## Y3Pt2Ga9 in Immm, r2SCAN structure, axes a < b < c
HSE06 + Boltzmann transport with a constant mean free path results
remark: the same calculation in r2SCAN missed its lab check; a component's sign depends on the scattering that is assumed; so anisotropic that a polycrystal's value can lie far from the mean
295 K ordinary Hall coeff. (low field, B along a, − for electrons, + for holes): 5.24 ×10⁻¹⁰ m³/C
ordinary RH at 295 K (H ∥ b, low-field limit, negative if electron-like): 1.45 ×10⁻¹⁰ m³/C
low-field ordinary RH (295 K, H ∥ c): -0.849 ×10⁻¹⁰ m³/C
orientationally averaged weak-field ordinary Hall coefficient at 295 K: 1.95 ×10⁻¹⁰ m³/C

## Si at the Cu(111)/α-quartz SiO2(0001) coincidence interface with O-terminated SiO2, most stable interstitial site, one solute atom per 0.66 nm², matched at 4:1 surface cells, rotated by 0°, SiO2 strained by 2.8% and 2.8%
r2SCAN results
remark: not checked against measurements; an idealized interface, with no sites tried inside the SiO2
impurity segregation energy with respect to the substitutional position in bulk Cu (negative = attractive): -0.54 eV

## conversion of adsorbed CH3C(C)CH and adsorbed oxygen into adsorbed CH2C(C)CH and adsorbed OH on Ru(10-15)
r2SCAN+rVV10//rev-vdW-DF2 results
remark: not checked against measurements
ΔE_rxn (species adsorbed separately): 0.63 eV

## Cu(111) (clean surface), surface Cu atom (bonded to 9 Cu, and to Zn of the adsorbate; level with the adsorbate-free surface's top heavy atom; one of 3 alike) beside intact adsorbed ZnCl2, coverage 1.14 per nm²
r2SCAN ΔSCF on r2SCAN+rVV10 geometries results
remark: its lab check passed, but had no case like this; at best metastable, as a reacted form is lower
Cu 2p3/2 BE (vs. EF, one-point calibration to experiment): 932.71 eV
copper 2p3/2 core-electron binding energy shift (ΔCEBE) from the same level in the substrate: -0.09 eV
Cu 2p3/2 BE shift from the substrate line (initial-state part only): -0.12 eV
relaxation contribution to the Cu 2p3/2 chemical shift with respect to the substrate peak: 0.03 eV

## LaOs2 in P63/mmc, r2SCAN structure
PBEsol results
(ρ₀λ)_a, constant mean free path: 11.7 ×10⁻¹⁶ Ω m²
product of bulk resistivity and electron mean free path for current along c, with constant mean free path: 12.2 ×10⁻¹⁶ Ω m²
resistivity-mean free path product ρλ in the constant-λ approximation (from the orientationally averaged conductivity): 11.9 ×10⁻¹⁶ Ω m²

## platinum silicide (PtSi) in Pnma, unsupported (001) film with a thickness of 0.6 nm, made, 8 atomic layers, both faces Si-terminated and cut 0.66 Å above the next Pt layer
RPBE on rescaled r2SCAN geometries results
remark: this method missed its lab check on elements' work functions
work function: 4.63 eV

## halite-structured Al0.67Sc0.33N with a cation-site Be occupancy of 8.33% and an anion-site O occupancy of 8.33%, stress-free, one quasi-random Al28Sc16Be4N44O4 cell
r2SCAN+rVV10 results
V/N_cation: 18.67 Å³

## CF2O adsorbed on Co(0001)
r2SCAN+rVV10//rev-vdW-DF2 results
remark: the same calculation in rev-vdW-DF2 missed its lab check on binding energies
harmonic free energy of adsorption at 10 Pa and 200 °C: 0.64 eV
harmonic free energy of adsorption at 10 Pa and 300 °C: 0.89 eV
harmonic free energy of adsorption at 10 Pa and 400 °C: 1.15 eV

## amorphous HfO2 network, one He atom, at one cell's lowest site, centred 2.31 Å from the nearest atom of the undisturbed glass, closest contact He to O 2.39 Å
r2SCAN on r2SCAN+rVV10 geometries results
remark: not checked against measurements; a learned potential made the glass
solution energy E_sol (gas-phase reference, negative = bound): 0.28 eV

## normal spinel magnesium aluminate, In atom occupying a Mg lattice site
r2SCAN with HSE06 band edges results
remark: this method missed its lab check on levels
0–0 transition energy for hole capture starting from charge state 0: 5.88 eV
reorganisation energy λ for hole capture by a centre of charge 0: 1.08 eV
⟨ħω⟩ (h⁺ capture, initial q = 0): 90 meV
lower bound on the Huang–Rhys factor S for hole capture in charge state 0: 12.0
classical nonradiative hole-trapping barrier (defect charge 0 before capture): 5.31 eV
emission linewidth at 300 K for hole capture by the 0 charge state: 0.76 eV

## otherwise H-terminated Si(001)-2×1, band of the rock of GeH3 bonded to Ge (2 modes per cell) at the reacting site before the step GeH3* → GeH* + H2(g) (at the two atoms of one dimer (Ge-GeH3 and Ge-H)), 2.4 nm² cell
r2SCAN+rVV10 results
intensity-weighted average harmonic wavenumber: 455 cm⁻¹
vibrational wavenumber in the harmonic approximation with hydrogen exchanged for deuterium: 334 cm⁻¹

## wurtzite GaN co-doped with Mg (8.33% of cation sites) and Zr (8.33% of cation sites), stress-free, one quasi-random Ga40Mg4Zr4N48 cell
r2SCAN+rVV10 results
remark: not checked against measurements
cell length a: 3.232 angstrom
unit-cell dimension along the c axis: 5.192 angstrom